First-principles data

FeTaO<sub>4</sub> (Cmm2) / GGA-PBEsol (remark: not the ground state) / formation enthalpy: -2.13 eV atom⁻¹
vacancy-ordered double perovskite Rb<sub>2</sub>SnBr<sub>6</sub> / DFT-LDA (remark: doubtful: it includes the strain energy of another functional's geometry) / formation enthalpy: -1.50 eV atom⁻¹
SiZr<sub>3</sub>O<sub>8</sub> (P-4m2) / GGA-PBEsol (remark: doubtful: it includes the strain energy of another functional's geometry) / formation enthalpy: -3.06 eV atom⁻¹
NaLaTi<sub>2</sub>O<sub>6</sub> (I-42m) / GGA-PBE / formation enthalpy: -3.01 eV atom⁻¹